Ti7Cu3Al4 (P4mm), -3% biaxial strain in the (001) plane
functional: DFT (PBE)
volume per atom: 15.0 Å3/atom